Simulation summary

Q: What does r2SCAN give for the (0001) surface of VRh3 (space group P63/mmc) (10.7 Å film)?
A: The work function Φ is 5.01 eV.

Q: What does HSE06 give for the (100) surface of FeRh2Co (space group I-4m2) (3.6 Å film)?
A: The work function Φ is 4.30 eV.

Q: What does PBEsol+SOC give for the (100) surface plane of Ni8Ti (space group I4/mmm) (film 3.7 angstroms in thickness)?
A: The work function Φ is 4.69 eV.

Q: What does r2SCAN give for the (110) surface plane of Ni3RuY4 (space group P4/mmm) (film 9.5 angstroms in thickness)?
A: The work function Φ is 3.32 eV.

Task: estimate the r2SCAN result for the (110) surface plane of Ta3VW2 (space group P4/mmm) (film 6.8 angstroms in thickness).
Answer: work function Φ 4.88 eV

Q: What does r2SCAN+SOC give for the (10-10) surface plane of AlSb2Y6 (space group P-62m) (film 21.2 angstroms in thickness)?
A: The work function Φ is 3.10 eV.

Q: What does r2SCAN give for the (10-10) surface of Y3ZnGa3Ge2 (space group P-62m) (18.3 Å film)?
A: The work function Φ is 3.00 eV.

Q: What does r2SCAN+SOC give for the (111) surface plane of Ir3Ru (space group Pm-3m) (film 11.0 angstroms in thickness)?
A: The work function Φ is 5.38 eV.

Task: estimate the LDA result for the (100) surface plane of Nb4W5 (space group I4/mmm) (film 9.6 angstroms in thickness).
Answer: work function Φ 3.65 eV

Task: estimate the r2SCAN+SOC result for the (010) surface of Sc5HfN6 (space group C2/m) (4.7 Å film) (remark: doubtful).
Answer: work function Φ 2.63 eV

Task: estimate the PBEsol result for the (100) surface of LaPdAuGe2 (space group P4/nmm) (4.4 Å film).
Answer: work function Φ 4.20 eV

Task: estimate the HSE06 result for the (010) surface of Ti3MoPt (space group Cmcm) (7.9 Å film).
Answer: work function Φ 3.97 eV

Task: estimate the r2SCAN result for the (10-11) surface of CaY3 (space group P63/mmc) (8.5 Å film).
Answer: work function Φ 2.99 eV

Q: What does HSE06 give for a (11-20)-oriented film of Co3PtRh (≈8 Å thick, Rh → Ir substitution at the outermost Rh sites)?
A: The work function Φ is 4.37 eV.

Task: estimate the HSE06 result for the (110) surface plane of AuPt2Zn3 (space group P4/mmm) (film 6.0 angstroms in thickness).
Answer: work function Φ 4.65 eV

Task: estimate the HSE06 result for the (100) surface plane of AlGeSc (space group C2/m) (film 16.4 angstroms in thickness).
Answer: work function Φ 3.48 eV